Computed values

At the transition-state theory on rev-vdW-DF2//r2SCAN+rVV10 level, the reaction C3H9Si* + H2O → C3H10OSi + H* at a full inhibitor layer of hexamethyldisilazane (bound by SiMe3(NHSiMe3) + H* → SiC3H9* + SiC3H11N; 2.5 per nm²) on amorphous HfO2 with 6.7×10¹⁴ OH/cm² (1.19 nm² cell, gas at 10 Pa) (remark: r2SCAN+rVV10 missed its lab check on layers' densities and losses; one patch of a glass that a learned potential made; with estimated vibrations) shows a log10 of the rate constant of the reaction from the adsorbed state in s⁻¹ (250 °C) of -6.7.